{"compound": "monoclinic HfO2", "space_group": "P21/c", "system": "C on O's site next to Sc on Hf's site, charge 0, spin 1/2, on the O site with 3 Hf at a mean 2.08 Å, about C1 symmetry, nucleus: O with 1 C at 1.39 Å, 1 Sc at 2.11 Å and 2 Hf at 2.23 to 2.73 Å, 1.39 Å from the atom with the most spin", "method": "DD-PBE0 on HSE06 geometries", "isotropic ¹⁷O hyperfine coupling a [MHz]": -12.6, "axial ¹⁷O hyperfine coupling b (A∥ = a + 2b) [MHz]": -18.6, "quadrupole coupling eQVzz/h of ¹⁷O [MHz]": -8.02, "net spin on the atom (in its Voronoi cell) [electrons]": 0.112}
{"compound": "alpha-Al₂O₃", "space_group": "No. 167", "system": "Ga-on-Al substitution next to Cu at an interstitial site, charge +2, spin 1/2, about C1 symmetry, nucleus: O with 4 Al at 1.89 to 2.10 Å and 1 Cu at 2.00 Å, 2.0 Å from the atom with the most spin", "method": "r2SCAN on HSE06 geometries", "remark": "in a test radical the isotropic part was over 25% off the all-electron value", "isotropic ¹⁷O hyperfine coupling a [MHz]": -17.6, "axial ¹⁷O hyperfine coupling b (A∥ = a + 2b) [MHz]": -9.28}
{"compound": "m-ZrO₂", "system": "F-on-O substitution next to a Ga-on-Zr substitution, charge +1, spin 1/2, on the O site with 3 Zr at a mean 2.09 Å, about C1 symmetry, nucleus: O with 3 Zr at 2.03 to 2.18 Å, 2.91 Å from the atom with the most spin", "method": "PBEsol on HSE06 geometries", "remark": "a lower, rearranged state exists", "isotropic ¹⁷O hyperfine coupling a [MHz]": -2.92, "axial ¹⁷O hyperfine coupling b (A∥ = a + 2b) [MHz]": -7.21, "quadrupole coupling eQVzz/h of ¹⁷O [MHz]": -1.07, "net spin on the atom (in its Voronoi cell) [electrons]": 0.046}
{"compound": "ordered Hf₀.₅Zr₀.₅O₂", "space_group": "No. 7", "system": "Y-on-Hf substitution next to an O vacancy defect, polar orthorhombic phase, Hf and Zr in alternate (001) planes, charge 0, spin 1/2, on the O site with 2 Hf and 1 Zr at a mean 2.11 Å, about C1 symmetry, nucleus: O with 2 Zr at 2.08 to 2.19 Å, 1 Hf at 2.10 Å and 1 Y at 3.02 Å, 4.75 Å from the atom with the most spin", "method": "DD-PBE0 on HSE06 geometries", "isotropic ¹⁷O hyperfine coupling a [MHz]": -9.52, "axial ¹⁷O hyperfine coupling b (A∥ = a + 2b) [MHz]": -2.97, "quadrupole coupling eQVzz/h of ¹⁷O [MHz]": -1.28, "net spin on the atom (in its Voronoi cell) [electrons]": 0.039}